Computed values

Compound	Symmetry	System	Method	Lowest optical phonon at the zone centre (negative if imaginary) [cm⁻¹]
C2 Hg1 N2	I-42d	external pressure of 1.5 GPa	PET-OMAD-S+D3(BJ) (machine-learned potential)	36.75
Re1 Ta4	R-3m	-	HSE03	142.2